Calculated properties

r2SCAN+D3(BJ) predicts that InGa₇Se₆S₂ (P3m1, No. 156) (-1% uniaxial strain along [11-20]) (remark: without LO-TO splitting) has an ω_max(Γ) of 332 cm⁻¹.
HISS gives WMoCrC₃ (P-6, No. 174) (remark: without LO-TO splitting) an ω_max(Γ) of 724 cm⁻¹.